Computed values

r2SCAN gives InAgPtPd [F-43m, cubic] a permittivity at 633 nm (ε1) of -7.3 and a permittivity at 633 nm (ε2) of 11.
r2SCAN predicts that GaMoIr2 [P4/mmm, tetragonal] has a permittivity at 633 nm (ε1) of 6.5 and a permittivity at 633 nm (ε2) of 42.
r2SCAN gives ZnRuTi2 [P4/mmm, tetragonal] a permittivity at 633 nm (ε1) of 2.3 and a permittivity at 633 nm (ε2) of 28.
r2SCAN gives Zn4Pd2Ni [I4/mmm, tetragonal] a permittivity at 633 nm (ε1) of -12 and a permittivity at 633 nm (ε2) of 14.
r2SCAN predicts that Zn2IrMgBa [P4/mmm, tetragonal] has a permittivity at 633 nm (ε1) of 6.9 and a permittivity at 633 nm (ε2) of 6.6.
r2SCAN predicts that Y2SrSi6 [P6/mmm, hexagonal] has a permittivity at 633 nm (ε1) of -17 and a permittivity at 633 nm (ε2) of 16.
r2SCAN predicts that AlIn2Mg5 [I4/mmm, tetragonal] has a permittivity at 633 nm (ε1) of -36 and a permittivity at 633 nm (ε2) of 21.
r2SCAN predicts that Au6RhMg2 [C2/m, monoclinic] has a permittivity at 633 nm (ε1) of -8.5 and a permittivity at 633 nm (ε2) of 21.